Calculated properties

According to r²SCAN, Cd₂SSe₃Sn [P1] has an average volume per atom of 28.2 Å3/atom.
According to r²SCAN, GeRh₅ [C2/m] (at p = 9 GPa) has a maximum first-shell bond length around germanium of 2.679 Å and a relative volume change of -3.182 %.